DFT results

Formula & Space group & Case & Theory & Remark & Substitutional energy [eV] \\
\hline
Bi3Se4 & R-3m & phosphorus-for-selenium substitution (6-fold site), 1-in-16 replacement & GAM & doubtful: it includes the strain energy of another functional's geometry & 0.70 \\